Calculated properties

zinc-blende SiGe [F-43m, cubic], Si-site Re (Re_Si), an ordered alloy, charge 0, spin 1/2, about D2d symmetry by DFT-HSE06 -> total spin-up minus spin-down population of the Ge atoms -0.04 electrons, total spin-up minus spin-down population of the Re atoms 0.95 electrons, total spin-up minus spin-down population of the Si atoms 0.10 electrons